First-principles data

Crystal, Theory, Remark, Thermochemical threshold energy at 0 K [eV]
gas-phase reaction e + Sn(OH) → Sn⁺ + OH + 2e, ωB97M-V//ωB97X-D3(BJ), not checked against measurements, 10.75